First-principles data

| Crystal | Space group | System | Method | Result |
|---|---|---|---|---|
| Zn2VO4 | C2/m, monoclinic | - | r²SCAN+U | hole effective mass along the b axis 1.1 m_0; effective hole mass along a direction 6° from the a axis 3.3 m_0; effective hole mass along a direction tilted 6° from the normal to the a–b plane 13 m_0 |
| MgNiRh4Al2 | P4/mmm, tetragonal | - | DFT (r2SCAN) | V/N 13 A^3/atom |
| Sc3IrGe3 | Pnma, orthorhombic | 193Ir Mössbauer parameters | DFT (r2SCAN) | Ir isomer shift relative to Ir metal -0.16 mm/s |
| PdIn3Sn | C2/m | - | DFT (r2SCAN) | Vzz(Pd) 1.29 ×10²¹ V/m²; EFG asymmetry parameter η at the Pd site 0.81; Pd quadrupolar coupling constant CQ (absolute value) 20.5 MHz; highest pure quadrupole resonance frequency of palladium 5.60 MHz; Vzz(Sn) -4.51 ×10²¹ V/m²; EFG asymmetry parameter η at the Sn site 0.77 |